C on Si's site near the interface of SiO2 on the polar faces of 4H-SiC, 5.8 Å into the 4H-SiC from interface 1, the Si face, (0001), of 4H-SiC against SiO2
functional: HISS
remark: one site in one model; the same calculation in HSE06 missed its lab check
transition level above valence band of 4H-SiC (+1/0): 0.14 eV